Simulation summary

Crystal & Symmetry & Functional & Remark & Result \\
\hline
As$_2$GaIn$_3$Sb$_2$ & Cm & SevenNet-l3i5 (machine-learned potential) & - & heat of formation -0.2 eV atom⁻¹ \\
SiTe & Cmc21 & optB88-vdW & without LO-TO splitting & highest optical phonon frequency at Γ 477 cm⁻¹ \\